Q: What does r²SCAN+D4 give for (C6O2Cl4)(Cl2) (P21/c)?
A: The ΔEf is -0.23 eV atom⁻¹.

Task: estimate the DFT-PBEsol result for orthorhombic Li3Ti4O9 (Amm2, No. 38).
Answer: ΔEf -2.83 eV atom⁻¹

Q: What does r²SCAN+U give for Na3Cr4O12 (P1)?
A: The ΔEf is -1.93 eV atom⁻¹.

As measured, PuH3 (phase not stated) has a formation enthalpy of -33 kcal/mol (298 K).
Task: estimate the DFT-r2SCAN result for hexagonal PuH3 (P63/mmc, No. 194).
Answer: ΔEf -0.59 eV atom⁻¹

Task: estimate the r²SCAN+U result for rhombohedral CeNiCl6 (R-3, No. 148).
Answer: ΔEf -1.71 eV atom⁻¹

Task: estimate the DFT-PBE result for Ca2CrSbO6 (P21/c).
Answer: ΔEf -2.25 eV atom⁻¹

Task: estimate the DFT-r2SCAN result for LuHfCu3Al (P63mc).
Answer: ΔEf -0.28 eV atom⁻¹

Task: estimate the r²SCAN+rVV10 result for La2SeCl2F2 (R-3m).
Answer: ΔEf -3.39 eV atom⁻¹

Q: What does DFT-r2SCAN give for Sr3Os2Tc2O12 (Pm)?
A: The ΔEf is -2.04 eV atom⁻¹.

Task: estimate the DFT-r2SCAN result for Sc4Os7Si6 (Im-3m).
Answer: ΔEf -0.67 eV atom⁻¹

Q: What does DFT-r2SCAN give for monoclinic Mn4Al (P21/m, No. 11)?
A: The ΔEf is -0.13 eV atom⁻¹.

Measurements on Ni2B (I4/mcm) find a formation enthalpy of -63.8 kJ/mol (tetragonal, 298 K).
Task: estimate the DFT-r2SCAN result for tetragonal Ni2B (I4/mcm, No. 140).
Answer: ΔEf -0.29 eV atom⁻¹

Task: estimate the DFT-r2SCAN result for tetragonal MgZnGa (P4/nmm, No. 129).
Answer: ΔEf -0.13 eV atom⁻¹

Task: estimate the DFT-r2SCAN result for hexagonal BaThTeO6 (P-6c2, No. 188).
Answer: ΔEf -2.55 eV atom⁻¹

Task: estimate the DFT-PBE result for tetragonal Rb4CrS4 (P-421c, No. 114).
Answer: ΔEf -0.99 eV atom⁻¹

Task: estimate the DFT-HSE06 result for rhombohedral SrTiF6 (R-3m, No. 166).
Answer: ΔEf -3.79 eV atom⁻¹